First-principles data

PdNi3B2 [Fmm2] | r2SCAN | density of states within about 0.4 eV of the Fermi energy: 0.563 states/eV per atom
ScPdGa4 [P21/m], neutral Pd vacancy, 24-atom cell | r2SCAN | density of states within about 0.4 eV of the Fermi energy: 0.315 states/eV per atom
MnRh6Ga [Pmmm], Si_Ga center, substitution level 1/4 | mBEEF | density of states within about 0.4 eV of the Fermi energy: 0.893 states/eV per atom | total spin magnetic moment of the cell: 0.001 μB | maximum local spin moment: 3.583 μB
Au12Ag3Cu [P4/mmm] | PBEsol | density of states within about 0.4 eV of the Fermi energy: 0.288 states/eV per atom
3R-TaSe2, Bi_Ta center, 11.1% Bi-doped | r²SCAN+D3(BJ) | density of states within about 0.4 eV of the Fermi energy: 0.478 states/eV per atom
Sn6Ge5Si [P3m1], V_Ge^{0} center (site 1 of 5), periodic cell with 36 atoms | HSE06 | density of states within about 0.4 eV of the Fermi energy: 0.184 states/eV per atom
Ca3LaPt8 [Cm] | TM | density of states within about 0.4 eV of the Fermi energy: 0.599 states/eV per atom
Cu3Au-type PtCu3, Mg_Pt center, substitution level 1/8 | PBEsol | density of states within about 0.4 eV of the Fermi energy: 0.363 states/eV per atom
LaAu7Zn5 [C2], neutral Au vacancy (next to 9 Au, 1 La and 4 Zn), 26-atom cell | N12 | density of states within about 0.4 eV of the Fermi energy: 0.395 states/eV per atom
TaW3S3Se5 [Pm], V_W^{0} center (next to 1 S and 5 Se), periodic cell with 24 atoms | r²SCAN+rVV10 | density of states within about 0.4 eV of the Fermi energy: 0.369 states/eV per atom
Ta6WMo5 [C2/m], Ti substituting for Mo (site 3 of 3), 1 in 10 | HSE06 | density of states within about 0.4 eV of the Fermi energy: 0.651 states/eV per atom
1T-TaS2, Ru_Ta center, 25% Ru-doped | r²SCAN+rVV10 | density of states within about 0.4 eV of the Fermi energy: 0.285 states/eV per atom
Pt8Te [I4/mmm], neutral Pt vacancy (next to 11 Pt and 1 Te), 27-atom cell | LDA | density of states within about 0.4 eV of the Fermi energy: 0.957 states/eV per atom
Ta3Nb4N7 [Amm2], Hf substituting for Nb (site 4 of 4), 12.5% Hf | mBEEF | density of states within about 0.4 eV of the Fermi energy: 0.210 states/eV per atom
Ru2B3 [P63/mmc], Pd_Ru center, 3.57% Pd-doped | PBEsol | density of states within about 0.4 eV of the Fermi energy: 0.230 states/eV per atom
EuZn2Sn2 [P4/nmm], Eu_Zn^{0} center (5-fold site), periodic cell with 30 atoms | PBEsol | density of states within about 0.4 eV of the Fermi energy: 1.079 states/eV per atom | electron spin polarization in an energy window around EF: 73.90 % | total spin magnetic moment of the cell: 48.52 μB | maximum local spin moment: 6.889 μB